Task: estimate the r2SCAN+rVV10 result for a freestanding (001)-oriented tetragonal HfO2 (P42/nmc) thin film with a thickness of 4 cation layers (Miller indices refer to a 3.6 × 3.6 × 5.2 Å cell, 2 O per 25 Å² cell on each surface replaced by 2 F each) (remark: not checked against measurements; the film left that phase as it relaxed, and what it became depends on the search).
Answer: avg. bond length (cation layer no. 1 from the surface, top/bottom avg.) 2.141 Å and avg. bond length (cation layer no. 2 from the surface, top/bottom avg.) 2.138 Å

Task: estimate the r2SCAN+rVV10 result for a free-standing (111) film of 5 cation layers cut from monoclinic (P21/c) ZrO2 (with 1 × (3 O replaced by 2 N) on each face per 49 Å² cell) (remark: not checked against measurements).
Answer: avg. bond length (cation layer no. 1 from the surface, top/bottom avg.) 2.106 Å, avg. bond length (cation layer no. 2 from the surface, top/bottom avg.) 2.152 Å and avg. bond length (cation layer no. 3 from the surface, top/bottom avg.) 2.141 Å

Q: What does r2SCAN+rVV10 give for a free-standing (001) film of 7 cation layers cut from polar orthorhombic (Pca21) Hf0.5Zr0.5O2 (polar axis c, Hf and Zr in alternate planes, bare, faces named by its polarization as cut) (remark: not checked against measurements; the film left that phase as it relaxed, and what it became depends on the search)?
A: The average bond distance in metal layer 1 counting from the positively polarised surface is 2.045 Å, the average bond distance in metal layer 2 counting from the positively polarised surface is 2.091 Å, the average bond distance in metal layer 3 counting from the positively polarised surface is 2.105 Å, the average bond distance in metal layer 4 counting from the positively polarised surface is 2.126 Å, the average bond distance in metal layer 5 counting from the positively polarised surface is 2.126 Å and the average bond distance in metal layer 6 counting from the positively polarised surface is 2.119 Å.